Computed values

alpha-Al2O3 (R-3c), interstitial Fe, charge +1, spin 3/2, about Ci symmetry, nucleus: Al with 6 O at 1.84 to 1.97 Å, 3.68 Å from the atom with the most spin, mean of 2 alike / HSE06 (remark: the isotropic part lacks core polarization) / isotropic ²⁷Al hyperfine coupling a 1.51 MHz / axial ²⁷Al hyperfine coupling b (A∥ = a + 2b) 0.46 MHz